[r2SCAN] Y2MnSe4 (Fd-3m), neutral Se interstitial, 28-atom cell: largest shift of a host atom = 1.248 Å
[r2SCAN] CsMnVCl6 (P312), neutral Cu interstitial, 27-atom cell: largest shift of a host atom = 0.435 Å
[HSE06] monoclinic Sn3GeO5 (P21), neutral point defect V(O) (site 4 of 5), 36-atom simulation cell: largest shift of a host atom = 0.431 Å
[PBEsol] tetragonal Ti2VO6 (P42/mnm), neutral point defect H(i), 36-atom simulation cell: largest shift of a host atom = 0.200 Å
[HSE06] monoclinic PbCd2Te3 (Cm), neutral point defect O(i), 36-atom simulation cell: largest shift of a host atom = 0.537 Å
[r2SCAN] Pd5Al3 (P63/mcm), neutral Al interstitial, 32-atom cell: largest shift of a host atom = 0.318 Å
[r2SCAN+rVV10] Mo4SSe2Te5 (P3m1), neutral F interstitial, 36-atom cell: largest shift of a host atom = 1.208 Å
[HSE06] Li2CaHfF8 (I-4), neutral H interstitial, 24-atom cell: largest shift of a host atom = 0.103 Å
[r2SCAN] rhombohedral FrRb2Ag3Sb2 (R-3m), neutral point defect Ar(i), 32-atom simulation cell: largest shift of a host atom = 1.178 Å
[r2SCAN] Sr2Rh4AgSn3 (P-4m2), neutral Ar interstitial, 30-atom cell: largest shift of a host atom = 0.737 Å
[r2SCAN+D3(BJ)] triclinic In2Ga2Se5Te (P1), neutral point defect In(i), 30-atom simulation cell: largest shift of a host atom = 0.366 Å
[r2SCAN] hexagonal Nb4InGaC2 (P-6m2), neutral point defect Ar(i), 32-atom simulation cell: largest shift of a host atom = 1.384 Å
[r2SCAN] tetragonal Ta2Al (I41/amd), neutral point defect N(i), 24-atom simulation cell: largest shift of a host atom = 0.077 Å
[r2SCAN] monoclinic SrMg6In6 (C2/m), neutral point defect In(i), 26-atom simulation cell: largest shift of a host atom = 1.286 Å
[r2SCAN] tetragonal In2Ga2AlN5 (I-4m2), neutral point defect H(i), 50-atom simulation cell: largest shift of a host atom = 0.206 Å
[r2SCAN] orthorhombic LiCaSb (Pnma), neutral point defect Sb(i), 24-atom simulation cell: largest shift of a host atom = 1.692 Å
[r2SCAN] Y3Si4 (Cmcm), neutral Si vacancy (next to 2 Si), 28-atom cell: largest shift of a host atom = 0.096 Å
[r2SCAN] MAX-phase Ti2CGe, neutral point defect C(i), 32-atom simulation cell: largest shift of a host atom = 0.132 Å
[r2SCAN] tetragonal Ba2Au3Sn4Bi (P-4m2), neutral point defect V(Ba), 30-atom simulation cell (remark: doubtful: a reported test of magnetic order or of stability may not show what is said of it): largest shift of a host atom = 2.823 Å
[r2SCAN] In2Al4N3P3 (P1), neutral In-on-Al antisite (site 1 of 4), 24-atom cell: largest shift of a host atom = 0.187 Å
[r2SCAN] monoclinic CaZnAl (C2/m), neutral point defect O(i), 36-atom simulation cell: largest shift of a host atom = 0.152 Å
[r2SCAN] rhombohedral Ba6RhPd2Au (R3), neutral point defect Pd(i), 30-atom simulation cell: largest shift of a host atom = 0.527 Å
[r2SCAN] orthorhombic Sc2IrBiO8 (Cmmm), neutral point defect F(i), 24-atom simulation cell (remark: not the ground state): largest shift of a host atom = 1.008 Å
[r2SCAN] orthorhombic Ga8AsSb7 (Amm2), neutral point defect Ga(i), 32-atom simulation cell: largest shift of a host atom = 0.141 Å
[r2SCAN] FrTl2F7 (Cmmm), neutral H interstitial, 30-atom cell: largest shift of a host atom = 0.330 Å
[r2SCAN] Ni3Sb (Pm-3n), neutral O interstitial, 32-atom cell: largest shift of a host atom = 0.526 Å
[r2SCAN] La2PdCu3As4 (P-4m2), neutral O interstitial, 30-atom cell: largest shift of a host atom = 0.587 Å
[r2SCAN] hexagonal Ti4ZnInN2 (P-6m2), neutral point defect Ti(i), 32-atom simulation cell: largest shift of a host atom = 1.752 Å
[r2SCAN] tetragonal Mg2Au9Zn (P4/mmm), neutral point defect B(i), 24-atom simulation cell: largest shift of a host atom = 0.132 Å
[HSE06] FrRuF6 (R-3m), neutral Cu interstitial, 24-atom cell: largest shift of a host atom = 0.372 Å
[r2SCAN] Ge3Si (I-42d), neutral Si interstitial, 64-atom cell: largest shift of a host atom = 0.097 Å
[r2SCAN] tetragonal Y5InSe4 (I4/m), neutral point defect Y(i), 30-atom simulation cell: largest shift of a host atom = 1.153 Å